Computed values

At the DFT-HSE06 level, S on P's site in zinc-blende BP (F-43m) (with the pure elements as reservoirs) (remark: not checked against measurements) shows a ΔH_f (E_F = E_VBM + E_g/2) of 1.30 eV, a defect charge state q (E_F at midgap) of 1 e and an E_form at the VBM (q = +1) of 0.32 eV.
According to r²SCAN+rVV10, the band of the antisymmetric deformation of SiH3 bonded to Si (2 modes per cell) at the reacting site after the step Si2H6(g) → Si2H5* + H* (at two bonded surface atoms (bare Si and bare Si)) on otherwise hydrogen-terminated Si(110) surface (lateral cell size 1.3 nm²) (remark: the product may have lower forms) has a lowest harmonic frequency in the band of 938 1/cm, a harmonic wavenumber of the highest mode in the band of 951 1/cm, an ω_harm for an E-field along the surface normal of 938 1/cm and an ω_harm (E ∥ surface) of 947 1/cm.
According to r²SCAN-D4//ωB97X-D3(BJ), the gas-phase ligand exchange Rh(CH2CHCHCH2)Cp + AlH3 → RhH(CH2CHCHCH2) + AlH2Cp (remark: not checked against measurements) has a ΔH_rxn at 298 K of 154.7 kJ/mol.
At the HSE06 on r²SCAN geometries level, an O atom (bonded to 2 In and 2 Ga at 1.88 to 2.37 Å) in amorphous In-Ga oxide (In:Ga = 1:1) (defect-free, quenched sample 3) (remark: such values missed their lab check; a learned potential made the glass) shows a nuclear quadrupole coupling constant C_Q of ¹⁷O of -2.40 MHz.
At the r²SCAN+rVV10 level, MoCl5 adsorbed on a full inhibitor layer of butylamine (bound by BuNH2 → C4H11N*; 1.7 per nm²) on amorphous Si₃N₄ with 4.3 NH₂ and 4.3 NH per 100 Å² of surface (lateral cell area: 1.16 nm²) (remark: not checked against measurements; one patch of a glass that a learned potential made; the slab has a lower form) shows an adsorption energy for molecular (undissociated) adsorption, negative if favorable of -2.46 eV.
At the r²SCAN+rVV10 level, a freestanding (001)-oriented HfO₂ thin film 8 cation layers thick, cut from the ferroelectric orthorhombic Pca2_1 phase (uncapped clean surfaces, c-axis polar, sides named for the polarization inherited from the bulk on cutting) (remark: not checked against measurements; the film left that phase as it relaxed, and what it became depends on the search) shows an average bond distance in metal layer 7 counting from the positively polarised surface of 2.114 Å and an average bond distance in metal layer 8 counting from the positively polarised surface of 2.053 Å.
According to HSE06 on r²SCAN geometries, Zr-substituted ZnO (P63mc, Zn-site dopant fraction 2.08%, dopant density 8.8×10²⁰ cm⁻³) (neutral dopants in a periodic supercell, undoped r2SCAN lattice parameters, without SOC) (remark: this method missed its lab check) has a height of the Fermi level above the valence band top of 3.812 eV, an absorption-edge blueshift of 1.487 eV, an optical (conductivity) effective mass of electrons of 0.486 mₑ and a bare plasma frequency ω_p of 2.24 eV.
At the RPBE//r²SCAN+rVV10 level, the reaction H* + H* → H2(g) (recombinative desorption) at the two atoms of one dimer (Ge-H and Ge-H) on H-covered Si(001)-2×1, with its top two layers of Ge (2.36 nm² slab cell) (remark: not checked against measurements; other bonds change too; the surface rearranged as it relaxed) shows a ΔE_rxn (separated products) of 0.87 eV, a reaction energy, final state = products on the surface before desorption of 0.89 eV and a desorption energy of the gaseous product of -0.02 eV.
According to DFT-HSE06, interstitial C in beta-Ga₂O₃ (ground-state structure at each charge state q) (remark: not checked against measurements) has a (0/2+) level relative to the valence band maximum of 3.41 eV, a pressure coefficient of the (+2/0) transition level relative to the valence band maximum of 5 meV/GPa and a d(E_C − E_T)/dp, +2/0 level of 41 meV/GPa.
At the r²SCAN-D4//PBE0-D3(BJ) level, the gas-phase reaction AlH2(NMe2) → AlH3 + MeN=CH2 (remark: not checked against measurements) shows an enthalpy of reaction at 298 K of 198.3 kJ/mol.
At the LAK on r²SCAN geometries level, an O atom (bonded to 2 Ga and 2 Zn; 2.81 Å from the defect) at an O vacancy holding one H (charge -1; as H on metal; the missing O was bonded to 2 Ga and 1 Zn; nearest metals Ga at 1.9 Å, Zn at 2.1 Å, Ga at 2.7 Å, Ga at 3.1 Å and Zn at 3.4 Å) in non-crystalline InGaZnO₄ (remark: such values missed their lab check; a learned potential made the glass; it may ionize in a larger cell; metals trap two of the electrons, and in HSE06 such forms are almost never as stable as charge +1) shows a nuclear quadrupole coupling constant C_Q of ¹⁷O of 2.80 MHz.
At the DFT-HSE06 level, Ga on Si's site next to interstitial H in α-quartz SiO2 (P3221) (charge -1, spin 1/2, about C1 symmetry) (remark: this charge is never the stable one) shows a spin population summed over all Ga atoms of 0.56 electrons, a spin population summed over all H atoms of 0.00 electrons, a spin population summed over all O atoms of 0.42 electrons and a spin population summed over all Si atoms of 0.02 electrons.
At the harmonic transition-state theory on RPBE//rev-vdW-DF2 level, the reaction MoO2Cl2* → MoO2Cl* + Cl* on Si-terminated tetragonal MoSi2(112) precovered with 16.9 Si per nm² (1.24 nm² cell) (remark: the layer has a lower arrangement that the search missed; the surface itself rearranges; counts from the reactant's rearranged layer; may be too fast, as any rise to the separated fragments isn't counted) shows a log10 of the reactive sticking coefficient at 300 °C of -0.1.
At the scalar-relativistic ωB97M-V level, a pair of neutral Mn and Kr atoms in vacuum (lowest state found, referenced to the free atoms) (remark: not checked against measurements) shows an interatomic potential energy U(r) at r = 2 Å of 3.155 eV, an interatomic potential energy U(r) at r = 2.2 Å of 1.820 eV, an interatomic potential energy U(r) at r = 2.4 Å of 1.118 eV, an interatomic potential energy U(r) at r = 2.6 Å of 0.702 eV, an interatomic potential energy U(r) at r = 2.8 Å of 0.434 eV and an interatomic potential energy U(r) at r = 3 Å of 0.257 eV.
According to DFT (LDA), wurtzite Al0.75Sc0.25N with Be on 4.17% of the cation sites and O on 4.17% of the anion sites (stress-free, one quasi-random Al34Sc12Be2N46O2 cell, uniform polarization reversal through the layered hexagonal structure) (remark: the same calculation in r2SCAN+rVV10 missed its lab check; real films switch at far lower fields) has a forward-switching intrinsic E_c, from the steepest gradient of the energy–polarization path of 12.6 MV/cm and a backward-switching intrinsic E_c, from the steepest gradient of the energy–polarization path of 12.2 MV/cm.
According to r²SCAN+SOC, D022 VAl₃ (D0_22 structure) (remark: not checked against measurements) has a product of bulk resistivity and electron mean free path for current along a, with constant mean free path of 115 ×10⁻¹⁶ Ω m², a resistivity–mean free path product for transport along c, constant-λ approximation of 68.0 ×10⁻¹⁶ Ω m² and a directionally averaged resistivity–mean free path product, constant-λ approximation of 93.3 ×10⁻¹⁶ Ω m².